First-principles data

BaRhCu$_{2}$ (space group R3m, rhombohedral), neutral $\mathrm{V_{Rh}}$ defect, 32-atom simulation cell | r²SCAN (remark: doubtful: the average over energy may be far from the value at the Fermi level itself, and can even change the other way) | density of states within about 0.4 eV of the Fermi level: 0.516 states/eV per atom